Simulation summary

According to PBEsol, ordered Mg0.5Hg0.25Zn0.25Te0.25S0.75 (Cm) (remark: doubtful) has a static dielectric constant ε_0 of 10.7.

At the r²SCAN level, disodium tellurate (I-42m) shows a static dielectric constant ε_0 of 4.1.

According to PBEsol, ordered BaSe0.25Te0.75 (Pmmm) (under 3 GPa pressure) has a static dielectric constant ε_0 of 12.7.

According to PBEsol, Zr3Si3N8 (R-3m) has a static dielectric constant ε_0 of 31.6.